Computed values

TiMo4S8Se2, Re substituting for Mo (site 2 of 4) in a sheet, 1 in 8; HSE06; calculated largest spacing between adjacent energy levels near the Fermi level 0.864 eV; calculated ε(lowest unoccupied) − ε(highest occupied) 0.000 eV
D019 Fe$_{3}$Ge (10$\bar{1}$1) surface, t$_{film}$ = 12.0 Å; PBEsol; surface energy γ 2.3 J/m²
Pd$_{4}$Te (001) surface (space group P$\bar{4}$2$_{1}$c, no. 114), t$_{film}$ = 14.4 Å; HSE06; WF 4.9 eV
TaSi$_{2}$C$_{3}$ (100) surface (space group I$\bar{4}$m2, no. 119), t$_{film}$ = 4.8 Å; MS1; density of states within about 0.2 eV of the Fermi energy 0.375 states/eV per atom
Ta2WMo8 (space group C2/m); r²SCAN+SOC; density of states within about 0.4 eV of the Fermi energy 0.472 states/eV per atom
Fe5NiB6 (space group Amm2), P substituting for B (site 1 of 4), 1 in 18; PBEsol+DMFT; largest persistent d-electron local moment in the paramagnet 0.548 Bohr magnetons; largest instantaneous d-electron local moment 1.764 Bohr magnetons
YHfIr$_{2}$ (space group P4/mmm, no. 123), Ti atom occupying a Hf lattice site, 1 of 8 replaced; r2SCAN; substitution energy 0.4 eV
Al$_{2}$Ga$_{2}$PAs$_{2}$Sb (space group P1, no. 1); PBE0; calculated VBM–CBM gap 2.2 eV
PTe (space group C2/m, no. 12); r²SCAN+D3(BJ) (remark: doubtful: the cell's symmetry or starting geometry may have kept it from a lower structure); mean atomic volume 24 Å³ per atom
TaWS$_{3}$Se (space group P1, no. 1), Bi atom occupying a Se lattice site (next to 2 Ta and 1 W), 1 of 4 replaced; r²SCAN+D3(BJ); substitution energy 1.9 eV
KNaRu$_{2}$O$_{6}$ (space group C2/c, no. 15); PBEsol+DMFT (remark: not the ground state); largest persistent d-electron local moment in the paramagnet 0.710 Bohr magnetons; largest instantaneous d-electron local moment 1.570 Bohr magnetons
Nb2CN (space group P3m1), (11-20) surface, 6.2 Å film; HISS; calculated VBM–CBM gap 0.0 eV